Calculated properties

[r²SCAN] Ti substituting for Si at the coincidence interface of tetragonal MoSi2(110) with Si-terminated 3C-SiC(111), substituting on the most open Si site, one solute atom per 0.71 nm², matched at 4:9 surface cells, rotated by 0.1°, SiC strained by -2% and -2.3% (remark: not checked against measurements; an idealized interface, with no sites tried inside the SiC): E_seg relative to a substitutional site in bulk MoSi2 (negative if bound) = -1.21 eV
[r²SCAN] Sb substituting for Si at the coincidence interface of tetragonal MoSi2(110) with N-terminated TiN(111), one solute atom per 0.71 nm², matched at 4:9 surface cells, rotated by 0.1°, TiN strained by 0.9% and 0.6% (remark: not checked against measurements; an idealized interface, with no sites tried inside the TiN): energy of the solute at its most stable segregation site minus that on a substitutional site in bulk MoSi2 = -1.77 eV
[r²SCAN] B on the Si site at the (103)[010] symmetric tilt grain boundary in C11b MoSi2, one solute atom per 0.99 nm² (remark: not checked against measurements): energy of the solute at its most stable segregation site minus that on a substitutional site in bulk MoSi2 = -0.38 eV
[r²SCAN] substitutional Al on an Mo site at the coincidence interface between tetragonal MoSi2(110) and O-terminated α-quartz SiO2(0001), substituting on the most open Mo site, one solute atom per 1.59 nm², matched at 9:7 surface cells, rotated by 19°, SiO2 strained by 4.4% and 4% (remark: not checked against measurements; an idealized interface, with no sites tried inside the SiO2; the partner has distorted): E_seg relative to a substitutional site in bulk MoSi2 (negative if bound) = -2.91 eV
[rev-vdW-DF2] substitutional Al on a Si site at the tetragonal MoSi2(110)/bilayer-graphene coincidence interface, one solute atom per 0.71 nm², matched at 4:13 surface cells, rotated by 13.9°, graphene strained by 2.1% and 1.8% (remark: not checked against measurements; an idealized interface, with no sites tried inside the graphene): energy of the solute at its most stable segregation site minus that on a substitutional site in bulk MoSi2 = -0.27 eV
[r²SCAN] Cu-for-Mo substitution at the commensurate tetragonal MoSi2(110)/β-Si3N4(0001) interface, substituting on the most open Mo site, one solute atom per 0.53 nm², matched at 3:1 surface cells, rotated by 29.9°, Si3N4 strained by 3.1% and 2.8% (remark: not checked against measurements; an idealized interface, with no sites tried inside the Si3N4): E_seg relative to a substitutional site in bulk MoSi2 (negative if bound) = -3.06 eV